Simulation summary

[PBEsol] RuCu3 (P4/mmm): E_f = 0.2 eV atom⁻¹
[MACE-MPA-0+D3(BJ) (machine-learned potential)] TiLi2TeO6 (R3) (remark: without LO-TO splitting): highest phonon wavenumber at q = 0 (without LO–TO splitting) = 784 cm-1